Simulation summary

crystal	space group	case	method	result
tetragonal Ni₈Sb	I4/mmm, No. 139	neutral Ni vacancy (V_{Ni}) (next to 11 Ni and 1 Sb), 27-atom cell	GGA-PBEsol	DOS near EF (about ±0.4 eV) 1.547 states/eV per atom; spin polarization P close to the Fermi level -21.07 %; total spin moment per cell 4.583 μB; largest on-site spin moment 0.390 μB
tetragonal MnTi₂O₄	I4₁/amd, No. 141	neutral Ti vacancy (V_{Ti}), 28-atom cell	AM05	DOS near EF (about ±0.4 eV) 0.389 states/eV per atom; spin polarization P close to the Fermi level -55.65 %; total spin moment per cell 16.09 μB; largest on-site spin moment 4.137 μB
monoclinic La₆As₂SeS₃	C2/m, No. 12	neutral La vacancy (V_{La}) (next to 2 As, 3 S and 1 Se), 36-atom cell	GGA-PBEsol	DOS near EF (about ±0.4 eV) 0.382 states/eV per atom
Cu17In2	R-3m	-	r²SCAN	DOS near EF (about ±0.4 eV) 0.332 states/eV per atom
monoclinic Ag₂GeTe₃	Cm, No. 8	-	MS-PBEl	DOS near EF (about ±0.4 eV) 0.263 states/eV per atom
hexagonal Ag₃Zn₃In	P6₃/m, No. 176	-	SG4	DOS near EF (about ±0.4 eV) 0.247 states/eV per atom
Pt3Al	I4/mcm	V substituting for Al, 1 in 8	HSE	DOS near EF (about ±0.4 eV) 0.399 states/eV per atom
orthorhombic TiMo	Pmmn, No. 59	neutral Ti-on-Mo antisite (Ti_{Mo}) (8-fold site), 32-atom cell	r²SCAN	DOS near EF (about ±0.4 eV) 1.003 states/eV per atom